DFT results

compound & case & theory & remark & d(H–S) at the TS (bond cleaved) [Å] & lower bound on the TS imaginary frequency [1/cm] \\
\hline
clean TiN(100) & reaction H2S → SH* + H* (dissociative adsorption), 1.16 nm² cell & r2SCAN+rVV10 & its electronic state is in doubt & 1.54 & 725 \\